According to r2SCAN, triclinic RaAuF6 [#2] has an average Ra Bader charge of 1.82 e, an average Au Bader charge of 1.89 e and an average F Bader charge of -0.62 e.
According to r2SCAN, rhombohedral Li2PtGa2 [#166] has an average Li Bader charge of 0.85 e, an average Pt Bader charge of -1.75 e and an average Ga Bader charge of 0.02 e.